reidite (zirconium orthosilicate), (110) plane strained biaxially by -0.75%; DFT-PBEsol; theoretical minimum direct band gap 4.310 eV
Zr8Rh in I4/mmm, no. 139; DFT-r2SCAN; theoretical energy gap 0.00 eV
InAl2As3 in Imm2, no. 44, +2% [001] uniaxial strain; DFT-r2SCAN; direction-averaged hole mass mh (harmonic mean) 0.220 mₑ; strain energy 2.152 meV per atom; σ_uniaxial (tensile > 0) 1.471 GPa
Ag2NiSn in P3m1, no. 156; PET-OMat-S (machine-learned potential); V/N 18.1 Å³/atom